Formula; Space group; System; Method; Seebeck coefficient with 10¹⁹ holes per cm³ at 900 K from the bands alone [μV/K]; Conductivity mass with 10¹⁹ holes per cm³ at 900 K [mₑ]; Complexity factor with 10¹⁹ holes per cm³ at 900 K; Peak power factor with holes at 900 K for 10 fs [μW/(cm K²)]; Peak power factor with holes at 900 K for 10 fs along the best axis [μW/(cm K²)]; Ratio of the best axis's peak power factor with holes at 900 K to the worst axis's at that doping
1T-SnSe₂; P3̄m1; temperature: 900, bands: hse06, doping: 19; Boltzmann transport at a constant relaxation time (r2SCAN's bands fitted to HSE06's, with spin-orbit coupling); 525; 0.84; 3.8; 76.1; 81.5; 1.3
monoclinic SrBiO₃; -; temperature: 900, bands: hse06, doping: 19; Boltzmann transport at a constant relaxation time (r2SCAN's bands fitted to HSE06's, with spin-orbit coupling); 539; 0.93; 3.6; 62.6; 76.4; 1.4
AgGaTe₂; I4̄2d; temperature: 900, bands: hse06, doping: 19; Boltzmann transport at a constant relaxation time (r2SCAN's bands fitted to HSE06's, with spin-orbit coupling); 399; 0.54; 1.6; 28.8; 32.6; 1.3
In₃AlP₄; P4̄3m; temperature: 900, bands: hse06, doping: 19; Boltzmann transport at a constant relaxation time (r2SCAN's bands fitted to HSE06's, with spin-orbit coupling); 515; 0.63; 4.9; 86.9; 86.9; 1.0
BaCuCl3; P21/c; temperature: 900, bands: hse06, doping: 19; Boltzmann transport at a constant relaxation time (r2SCAN's bands fitted to HSE06's, with spin-orbit coupling); 605; 26.97; 0.1; 3.9; 4.9; 2.3
BiSc₃S₆; P2₁/m; temperature: 900, bands: hse06, doping: 19; Boltzmann transport at a constant relaxation time (r2SCAN's bands fitted to HSE06's, without spin-orbit coupling); 468; 1.40; 0.9; 18.9; 47.2; 12.5
Zn₅Te₄S; Imm2; temperature: 900, bands: hse06, doping: 19; Boltzmann transport at a constant relaxation time (r2SCAN's bands fitted to HSE06's, with spin-orbit coupling); 376; 0.55; 1.2; 16.8; 30.0; 6.3
In₄(P₂S₆)₃; P2₁/c; temperature: 900, bands: hse06, doping: 19; Boltzmann transport at a constant relaxation time (r2SCAN's bands fitted to HSE06's, with spin-orbit coupling); 503; 2.18; 0.7; 15.9; 29.7; 6.8
Na₂ZnSiTe₄; I4̄2m; temperature: 900, bands: hse06, doping: 19; Boltzmann transport at a constant relaxation time (r2SCAN's bands fitted to HSE06's, with spin-orbit coupling); 506; 0.85; 2.9; 51.8; 53.7; 1.1
Bi3InSe6; R3m; temperature: 900, bands: hse06, doping: 19; Boltzmann transport at a constant relaxation time (r2SCAN's bands fitted to HSE06's, with spin-orbit coupling); 151; 0.80; 0.6; 24.0; 31.3; 3.3